{"compound": "tetragonal ordered Al0.5Ga0.5P", "space_group": "P-4m2, no. 115", "method": "MS2", "energy of mixing from AlP and GaP in the F-43m structure [meV/atom]": 0.558}
{"compound": "cubic ordered Al0.75Ga0.25P", "space_group": "P-43m, no. 215", "method": "PBE", "remark": "doubtful: it includes the strain energy of another functional's geometry", "energy of mixing from AlP and GaP in the F-43m structure [meV/atom]": 1.736}
{"compound": "cubic ordered Al0.25Ga0.75P", "space_group": "P-43m, no. 215", "method": "GFN1-xTB (tight binding)", "energy of mixing from AlP and GaP in the F-43m structure [meV/atom]": -34.42}